Cs₃ErF₆ (space group C2/m) by DFT (r2SCAN) => V/N 23.4 Å^3/atom
AlNi₂Y (space group P6₃/mmc) by DFT (r2SCAN) => bare conduction-electron plasma energy E_p 5.14 eV, minimum principal-axis bare plasma energy ħω_p,min 4.22 eV, lowest plasmon frequency 14.10 eV, plasmonic figure of merit −ε′/ε″ at 633 nm 0.14, absorptance averaged over the solar spectrum in the opaque limit 37 %, T_lum (film thickness 10 nm) 30 %